Simulation summary

1. LaHf3N4 [R-3m]: r2SCAN meta-GGA heat of formation -1.8 eV/atom
2. TiTaSb [I4/mmm]: r2SCAN meta-GGA heat of formation -0.4 eV/atom
3. SrLaAl3O7 [Cmm2]: MPB, on r2SCAN with the gap of HSE06 min. wavelength for anomalous dispersion (negative β$_{2}$) in a waveguide 623 nm
4. HfZr$_{3}$N [Pmn2$_{1}$]: r2SCAN meta-GGA V/N 19 Å³/atom